Simulation summary

PBEsol+D3 predicts that MgCd3Zn2Te6 in P3m1 (remark: doubtful: it includes the strain energy of another functional's geometry) has a ΔHf of -0.28 eV/atom.

PBEsol gives Cd5S3Se2 in R3m a ΔHf of -0.59 eV/atom.